Formula  Case  Theory  Remark  Segregation energy from its most stable form, off the lattice sites beside an empty Co site, in bulk CoSi2 (negative if bound) (most stable site) [eV]
titanium substituting for cobalt at the coincidence interface between Si-terminated CoSi2(111) and Si-terminated 3C-SiC(111)  one solute per 1.10 nm² of interface, lattice-matched at 9:13 surface cells with a 13.9° twist, mismatch strain of 1.5% and 1.5% taken up by SiC  RPBE  not checked against measurements; an idealized interface, with no sites tried inside the SiC; may depend strongly on the coverage; the solute relaxes over 1 Å off that site  -0.59